Na2CuMnF8 (space group No. 12) was studied in r2SCAN+U, where its electron effective mass m* equals 11.00 m_0. Within DFT (r2SCAN), Hf4FeCu (space group No. 123) is found to have a number of 5d electrons per hafnium atom in filled states of 3.1, an occupied Hf 5d band centre relative to EF of -1.69 eV, a number of 3d electrons per iron atom in filled states of 6.9, an occupied Fe 3d band centre relative to EF of -1.47 eV, a number of 3d electrons per copper atom in filled states of 9.7 and an occupied Cu 3d band centre relative to EF of -3.44 eV. BaNb2O3(PO4)2 (space group R-3m) was studied in DFT (r2SCAN), where its number of 2p electrons per oxygen atom in filled states equals 5.0 and its band center ε_2p − E_VBM of occupied O states equals -2.68 eV. Ba8Hf3Sb4O24 (space group No. 139) was studied in DFT (r2SCAN), where its average volume per atom equals 14.5 Å³ per atom. Within DFT (r2SCAN), LaCuON (space group No. 129) is found to have a reflectance at a wavelength of 450 nm of 25 %, a reflectance at a wavelength of 550 nm of 23 %, a reflectance at a wavelength of 633 nm of 20 % and a reflectance at a wavelength of 650 nm of 22 %. Within DFT (r2SCAN), BaSr3Si2 (space group No. 26) is found to have an effective electron mass in the a direction of 0.11 m_0, a me*[001] of 0.45 m_0 and an electron effective mass along b of 0.58 m_0. Within DFT (r2SCAN), NaCo5S8 (space group No. 12) is found to have a zz component of the Na electric-field-gradient tensor in its principal axis system of -0.73 ×10²¹ V/m², an electric field gradient asymmetry η at the sodium nucleus of 0.57, a magnitude of CQ(Na) of 1.84 MHz and a max. NQR freq. (Na) of 0.969 MHz. Zr12InAl3 (space group No. 123) was studied in DFT (r2SCAN), where its nearest-neighbour bond length d(Zr–Al) equals 3.08 Å, its nearest-neighbour Zr–Zr distance equals 3.08 Å and its nearest-neighbour bond length d(Zr–In) equals 3.11 Å. MgZrRuSn (space group No. 216) was studied in DFT (r2SCAN), where its electron effective mass m* equals 0.74 m_0. Y2Au7Al12 (space group P-3) was studied in DFT (r2SCAN), where its average Bader volume per Y atom equals 16.1 Å3, its average Bader volume per Au atom equals 35.3 Å3 and its average Bader volume per Al atom equals 8.5 Å3. Within r2SCAN shifted to the HSE06 gap, AgCuSe (space group No. 8) is found to have a calculated onset energy in excess of the band gap Eg of 0.08 eV, a direct absorption edge (α = 10 μm⁻¹) of 2.05 eV, a direct absorption coefficient at 589 nm of 14 per μm and a η_max of an ideal 0.5 μm thick solar cell (direct transitions only) of 26.6 %. K2MnTe2 (space group No. 72) was studied in DFT (r2SCAN), where its mean Mn spin moment together with the spin it induces in its surroundings equals 4.87 μB.